Calculated properties

Within the RPA on two polymorphs, NiAs-type magnesium telluride (P63/mmc) is found to have a random phase approximation correction to the energy above the starting structure of 0.0 meV atom⁻¹ and a ΔE_RPA relative to the initial structure of 0.0 meV atom⁻¹.

Within the RPA on two polymorphs, HP-bismuth oxide is found to have a random phase approximation correction to the energy above the starting structure of 0.0 meV atom⁻¹ and a ΔE_RPA relative to the initial structure of 0.0 meV atom⁻¹.